First-principles data

CH3C(CH)CHC(CH)CH3 adsorbate on Ru(10-15) by rev-vdW-DF2 => shortest bond from adsorbate C to surface Ru 2.04 Å, longest C-C bond length within the adsorbate 1.51 Å